Q: What does rev-vdW-DF2//r2SCAN+rVV10 give for the reaction ZrI* + F* + HI(g) → ZrI2* + HF(g) at a top Zr atom (originally bonded to 6 F) on amorphous ZrF4 (1.39 nm² cell) (remark: not checked against measurements; one site of one small amorphous model)?
A: The reaction energy of the ligand's uptake is 0.79 eV.